First-principles data

Calculations on cubic AgAlCl6FrK in F-43m with SCAN yield a mean electron mass of 0.33 electron masses.